DFT results

[DFT (PBE)] orthorhombic O8SiSn3 in Cmmm, Pmmm chemical order, 50% hetero-pairs: energy relative to the Immm ordering = -13.31 meV/atom
[DFT (PBEsol)] orthorhombic GeO8Si3 in Cmmm: energy relative to the Immm ordering = -2.787 meV/atom
[DFT (PBE)] monoclinic Li2O2Pd in C2: energy relative to the Immm ordering = 95.45 meV/atom
[DFT (LDA)] Ta2VC3 in C2/c (remark: doubtful: it includes the strain energy of another functional's geometry): energy relative to the Immm ordering = -0.913 meV/atom
[DFT (r2SCAN)] monoclinic CN2Ti2V in C2/m, C2/m-type ordering (remark: doubtful: it includes the strain energy of another functional's geometry): energy relative to the Immm ordering = -5.057 meV/atom
[r²SCAN+D3(BJ)] orthorhombic HfO8Zr3 in Pmm2: energy relative to the Immm ordering = 0.021 meV/atom
[DFT (r2SCAN)] monoclinic C3Ta2Zr in C2/m, C2/m-type ordering (remark: doubtful: it includes the strain energy of another functional's geometry): energy relative to the Immm ordering = -11.32 meV/atom
[DFT (r2SCAN)] orthorhombic Hf3O8Si in Immm, Imm2-type ordering: energy relative to the Immm ordering = 0.000 meV/atom
[DFT (r2SCAN)] orthorhombic O8Si3Sn in Pmmm: energy relative to the Immm ordering = 48.48 meV/atom
[DFT (PBEsol)] orthorhombic GeO8Sn3 in Pmmm (remark: doubtful: it includes the strain energy of another functional's geometry): energy relative to the Immm ordering = 18.60 meV/atom
[DFT (PBE)] orthorhombic Bi2O8SbTa in Cmmm: energy relative to the Immm ordering = 0.276 meV/atom
[MACE-MPA-0 (machine-learned potential)] orthorhombic Ge3O8Si in Pmm2: energy relative to the Immm ordering = 3.492 meV/atom